DFT results

When HfRhSi in Pnma is calculated with DFT (PBEsol), the compression modulus is 205 GPa.
We ran DFT (PBEsol) on Sn2GeSiO8 in Imm2 and found that its compression modulus is 208 GPa.
When GaAl4N5 in I-4 is calculated with PET-MAD-S 1.6+D3(BJ) (machine-learned potential), the compression modulus is 198 GPa.
We ran DFT (PBEsol) on Ag4Zn4InGa3 in P3m1 and found that its compression modulus is 85 GPa.
We ran DFT (PBEsol) on Sr5AgZn4 in P4/mmm and found that its compression modulus is 30 GPa.
When In3GaAl2P6 in Cm is calculated with PET-OMAD-S (machine-learned potential), the compression modulus is 73 GPa.
We ran MACE-MPA-0 (machine-learned potential) on MgHgSe2 in Cm and found that its compression modulus is 41 GPa.
We ran PET-OMat-S (machine-learned potential) on YRhZn4 in F-43m and found that its compression modulus is 107 GPa.
When Fe3RuZn12 in Amm2 is calculated with PET-OMat-S (machine-learned potential) (remark: not the ground state), the compression modulus is 116 GPa.
When Rh4BiP3S4 in R3 is calculated with MACE-MPA-0+D3(BJ) (machine-learned potential), the compression modulus is 166 GPa.
When Hf6CN5 in Cmmm is calculated with DFT (PBEsol), the compression modulus is 279 GPa.
When AgAu3In4Sn4 in P-43m is calculated with MACE-MPA-0 (machine-learned potential), the compression modulus is 58 GPa.
We ran MACE-MPA-0 (machine-learned potential) on Ca5MnP4 in Cm (remark: not the ground state) and found that its compression modulus is 45 GPa.
We ran EAM (force field) on Ag2Cu7 in Immm and found that its compression modulus is 132 GPa.
When MnRhPtAl in F-43m is calculated with PET-OMat-S (machine-learned potential) (remark: doubtful: the cell is unstable against strain in DFT), the compression modulus is 178 GPa.
When KNaTl2Cl8 in I-4 is calculated with DFT (PBEsol), the compression modulus is 15 GPa.